DFT results

r2SCANh gives LiAgCoF6 (space group No. 102) a volume of 11.8 A^3/atom.
r2SCAN predicts that SrLaCrO4 (space group I4mm) has a volume of 13.2 A^3/atom.
r2SCAN predicts that Pb2W5O15 (space group No. 127) (remark: the magnetic order is undecided) has a maximum local magnetic moment of 0.04 μB, a spontaneous magnetization of 0.01 T and a magnitude of the spin polarisation P at the Fermi energy of 37 %.
HSE06 predicts that SrLaZnTaO6 (space group No. 216) has a calculated bandgap energy of 4.89 eV.
PBE gives HfVSi (space group No. 129) a volume of 16.0 A^3/atom.
r2SCAN gives La12Lu3Ni2 (space group No. 139) a calculated density of 6.85 g cm⁻³, an atomisation energy per atom of 4.09 eV/atom and a total density of states (TDOS) at EF of 0.99 per eV per atom.
PBEsol gives Pd3H2 (space group P-3m1) (element: H) a calculated band gap after complete H removal of 0.00 eV.
r2SCAN+U predicts that lead manganite (space group No. 186) has a calculated bandgap energy of 2.17 eV.